At the r2SCAN level, a (100) slab of AlHf₈ (space group I4/mmm, #139) (slab thickness = 9.4 Å) shows a computed VBM–CBM gap of 0.00 eV.